Computed values

With WC, we obtain for V2B (I4/mcm) (at 10 GPa) an electronic density of states near the Fermi level (within about 0.2 eV) of 0.601 states/eV per atom. Calculations on NbRuCo2 (Amm2) with r²SCAN-L yield an electronic density of states near the Fermi level (within about 0.2 eV) of 1.055 states/eV per atom. Calculations on Zn3CuSe4 (P-43m) with PBEsol+SOC (remark: doubtful: the average over energy may be far from the value at the Fermi level itself, and can even change the other way) yield an electronic density of states near the Fermi level (within about 0.2 eV) of 0.561 states/eV per atom. With DFT-HSE06, we obtain for Li₂LaNi (Cmcm, No. 63) an electronic density of states near the Fermi level (within about 0.2 eV) of 0.476 states/eV per atom. Calculations on Cu3PO4 (P-43m) with DFT-r2SCAN yield an electronic density of states near the Fermi level (within about 0.2 eV) of 0.214 states/eV per atom. Calculations on Nb5Mn4Co (P4/mmm) with DFT-PBEsol yield an electronic density of states near the Fermi level (within about 0.2 eV) of 0.506 states/eV per atom, a DOS spin polarization near E_F of 15.37 % and a max. atomic spin moment m_s of 1.221 μ_B. With DFT-r2SCAN, we obtain for Sc₃Pb₇ (Cmmm, No. 65) (on the lattice of Gd3Pb7) an electronic density of states near the Fermi level (within about 0.2 eV) of 0.573 states/eV per atom. With LDA (VWN), we obtain for Y₂Au₆Al (C2/m, No. 12) an electronic density of states near the Fermi level (within about 0.2 eV) of 0.387 states/eV per atom. Calculations on Pb₂FeWO₆ (Fm-3m, No. 225) with TASK yield an electronic density of states near the Fermi level (within about 0.2 eV) of 0.190 states/eV per atom, a DOS spin polarization near E_F of -100 % and a max. atomic spin moment m_s of 3.984 μ_B. Calculations on Ta₄HfW₅ (P4/mmm, No. 123) with r²SCAN+rVV10 yield an electronic density of states near the Fermi level (within about 0.2 eV) of 0.868 states/eV per atom. With DFT (LDA), we obtain for PbGe₃C₂ (P3m1, No. 156) (remark: doubtful) an electronic density of states near the Fermi level (within about 0.2 eV) of 0.124 states/eV per atom. With DFT-PBEsol, we obtain for RuCu3Al6 (P3m1) (+2.4% shear strain between [1-100] and [0001]) an electronic density of states near the Fermi level (within about 0.2 eV) of 0.206 states/eV per atom, an energy difference ΔE with respect to the unstrained lattice of 1.982 meV per atom and a shearing stress (τ) of 1.780 GPa. With DFT (LDA), we obtain for CoAl₆Ge₂ (P-6, No. 174) (-1.5% uniaxial strain along [11-20]) an electronic density of states near the Fermi level (within about 0.2 eV) of 0.321 states/eV per atom. Calculations on Sn₅C₃Ge₂ (P3m1, No. 156) (+3.38% shear strain between [1-100] and [11-20]) with DFT-PBEsol (remark: doubtful) yield an electronic density of states near the Fermi level (within about 0.2 eV) of 0.182 states/eV per atom and an energy difference ΔE with respect to the unstrained lattice of 3.558 meV per atom. Calculations on PdB (I4₁/amd, No. 141) (on the lattice of CoB) with DFT-r2SCAN yield an electronic density of states near the Fermi level (within about 0.2 eV) of 0.384 states/eV per atom, a shear modulus (VRH average) of 189.1 GPa, an E_VRH of 526.9 GPa, a second-order elastic constant C11 of 936.9 GPa, a second-order elastic constant C12 of 722.1 GPa and a second-order elastic constant C13 of 730.7 GPa. Calculations on delta′-Ti₂N with DFT-PBEsol yield an electronic density of states near the Fermi level (within about 0.2 eV) of 0.418 states/eV per atom. With DFT-r2SCAN, we obtain for Ti₄CoGa₃ (Pmm2, No. 25) an electronic density of states near the Fermi level (within about 0.2 eV) of 0.706 states/eV per atom. With DFT-r2SCAN, we obtain for Ca₂Mg₃Cu₂ (C2/m, No. 12) an electronic density of states near the Fermi level (within about 0.2 eV) of 0.454 states/eV per atom. Calculations on Sr₂FeWSe₆ (Fm-3m, No. 225) with DFT (LDA) yield an electronic density of states near the Fermi level (within about 0.2 eV) of 0.819 states/eV per atom, a DOS spin polarization near E_F of -9.77 % and a max. atomic spin moment m_s of 2.765 μ_B. Calculations on H2V2O5 (C2/m) with DFT-r2SCAN yield an electronic density of states near the Fermi level (within about 0.2 eV) of 0.206 states/eV per atom, a DOS spin polarization near E_F of 100 % and a max. atomic spin moment m_s of 1.076 μ_B. Calculations on HfZrZnCuSn₄ (Pmm2, No. 25) with DFT (LDA) yield an electronic density of states near the Fermi level (within about 0.2 eV) of 0.229 states/eV per atom. Calculations on Ge₃S₄Te₂ (P3m1, No. 156) (+1% biaxial strain in the (0001) plane, other dimensions held) with r²SCAN+rVV10 yield an electronic density of states near the Fermi level (within about 0.2 eV) of 0.498 states/eV per atom. Calculations on Ga₃P₂As (Immm, No. 71) with DFT-HSE06 yield an electronic density of states near the Fermi level (within about 0.2 eV) of 0.430 states/eV per atom. Calculations on WNi2Zn3 (P4/mmm) with DFT-r2SCAN yield an electronic density of states near the Fermi level (within about 0.2 eV) of 0.425 states/eV per atom. With DFT-PBEsol, we obtain for Ir₂PtAl₃ (Cmmm, No. 65) (remark: doubtful: the average over energy may be far from the value at the Fermi level itself, and can even change the other way) an electronic density of states near the Fermi level (within about 0.2 eV) of 0.193 states/eV per atom. With revTPSS, we obtain for Pb2HfNbSe6 (P4/mmm) an electronic density of states near the Fermi level (within about 0.2 eV) of 0.419 states/eV per atom. Calculations on Zr6AlGaN2 (Amm2) with DFT (LDA) yield an electronic density of states near the Fermi level (within about 0.2 eV) of 0.625 states/eV per atom. Calculations on In₂AgAu₃Sn₃ (P3m1, No. 156) with OFR2 (remark: doubtful) yield an electronic density of states near the Fermi level (within about 0.2 eV) of 0.295 states/eV per atom. With MS0, we obtain for Ga₄NAs₃ (Cm, No. 8) (at 5 GPa) an electronic density of states near the Fermi level (within about 0.2 eV) of 0.030 states/eV per atom. With DFT-r2SCAN, we obtain for Ta₃WB₃ (R3m, No. 160) (at 3 GPa) an electronic density of states near the Fermi level (within about 0.2 eV) of 0.389 states/eV per atom. Calculations on CaZn (Cmcm, No. 63) (+3.6% shear strain between [100] and [010]) with DFT-r2SCAN yield an electronic density of states near the Fermi level (within about 0.2 eV) of 0.748 states/eV per atom, an energy difference ΔE with respect to the unstrained lattice of 2.043 meV per atom and a shearing stress (τ) of 0.692 GPa. Calculations on Au₃BiTe₄ (I4/mmm, No. 139) with TM (remark: doubtful) yield an electronic density of states near the Fermi level (within about 0.2 eV) of 0.563 states/eV per atom.